First-principles data

Ga2AlN2P (space group P3m1), external pressure of 20 GPa / M06-SX / electronic DOS in a window of about ±0.2 eV centered on the Fermi energy 0.054 states/eV per atom
InAl3N2P2 (space group Cmm2) / HSE06 / theoretical band gap 0.00 eV
Na2CdSiSeS3 (space group P2) / SOGGA11-X (remark: doubtful: it includes the strain energy of another functional's geometry) / energy relative to the Cm ordering -0.960 meV/atom
GaB2NP2 (space group P3m1), lattice parameters set to GaB2NAs2 values / r2SCAN / elastic modulus C33 295.2 GPa / elastic modulus C44 103.1 GPa / ν_H 0.090 / longitudinal wave velocity of the polycrystalline aggregate 8.627 km/s / aggregate shear-wave velocity V_S 5.791 km/s / Θ_D (elastic) 799.0 K